Formula  Space group  Method  ωp,intra [eV]
tetragonal FeRh₄Ga₃  P4/mmm, #123  r2SCAN, from the optical spectrum  2.42
tetragonal MgPd₈  I4/mmm, #139  r2SCAN, from the optical spectrum  5.54